Calculations on the reaction Co(iPr-amd)2* → Co(CH3CH(CH3)NC(CH2)NCH(CH3)CH3)(iPr-amd)* + H* on Si-terminated CoSi2(111) precovered with 5.4 Cl per nm² (1.49 nm² cell, iPr-amd: N,N'-diisopropylacetamidinate) with r2SCAN+rVV10//rev-vdW-DF2 (remark: the same calculation in rev-vdW-DF2 missed its lab check on clean surfaces' barriers; includes a transfer of charge that depends on the cell, and is probably overstated; may be bound too weakly, as this method favours another spin) yield an activation barrier from the adsorbed reactant of 1.39 eV.

With optB88-vdW//rev-vdW-DF2, we obtain for cyclo[CH(SiI$_3$)CHCHCHCH]* → Cp(ads) + SiI$_3$* on the Si-terminated (111) surface of NiSi$_2$ (remark: the same calculation in rev-vdW-DF2 missed its lab check; a lower path, on which other bonds change too, may exist) an activation barrier from the adsorbed reactant of 1.37 eV and an energy of the transition state relative to the gas-phase reactant of -0.43 eV.

Calculations on the dissociation step *CHCHCHCCH → *CHCHCCH + *CH on the Al-terminated (001) facet of theta-phase CuAl$_2$ with RPBE//rev-vdW-DF2 yield an activation barrier from the adsorbed reactant of 1.32 eV.

Calculations on CH$_2$CH* → C$_2$H$_2$* + H* on the Al-terminated Al$_3$Ta(110) surface with optB88-vdW//rev-vdW-DF2 (remark: the same calculation in rev-vdW-DF2 missed its lab check) yield an activation barrier from the adsorbed reactant of 1.05 eV.